Compound	System	Theory	Remark	Result
an intermediate of the gas-phase ligand exchange Ti(N(CH3)2)4 + AlH(CH3)2 → TiH(N(CH3)2)3 + Al(N(CH3)2)(CH3)2	singlet, with both the old and the new bonds	ωB97X-D3(BJ)	-	Ti–N separation for the bond that undergoes scission in the reaction 2.12 Å; bond order (Mayer) of the Ti–N bond broken on going from reactants to products 0.56; Al–H separation for the bond that undergoes scission in the reaction 1.66 Å; bond order (Mayer) of the Al–H bond broken on going from reactants to products 0.59; Ti-H internuclear distance for the bond formed in going from reactants to products 2.00 Å; MBO of the Ti–H bond that forms in the reaction 0.34
reactant complex of the gas-phase reaction Ti(N(CH3)2)4 + C6H5OH → Ti(OC6H5)(N(CH3)2)3 + HN(CH3)2	singlet; second reactant: a molecular model of a phenolic hydroxyl; surface modeled: an oxidised carbon mask, or a resist	ωB97X-D3(BJ)	-	Ti–N separation for the bond that undergoes scission in the reaction 1.96 Å; bond order (Mayer) of the Ti–N bond broken on going from reactants to products 0.74; H–O separation for the bond that undergoes scission in the reaction 0.99 Å; bond order (Mayer) of the H–O bond broken on going from reactants to products 0.89; Ti-O internuclear distance for the bond formed in going from reactants to products 3.99 Å; MBO of the Ti–O bond that forms in the reaction 0.00
gaseous Ti(NMe2)(OH)2⁻	singlet, anion of: (dimethylamido)dihydroxotitanium	ωB97X-D3(BJ)	a ground state's spin is unsure	distance between Ti and N 1.955 Å; central atom–ligand distance d(Ti–O) 1.886 Å; ∠N–Ti–O 117 degrees; angle O-Ti-O 124 degrees
the gas-phase protolysis Ti(N(CH3)2)4 + NH3 → Ti(N(CH3)2)3(NH2) + HN(CH3)2	-	ωB97X-D3(BJ)	-	internuclear separation of the reacting Ti–N bond in the first reactant 1.90 Å; MBO of the reacting Ti–N bond in reactant 1 0.96; Hirshfeld charge of Ti in the first reactant 0.51 e; internuclear distance of the reacting H–N bond in the second reactant 1.01 Å; Mayer bond order of the reacting H-N bond in the second reactant 1.00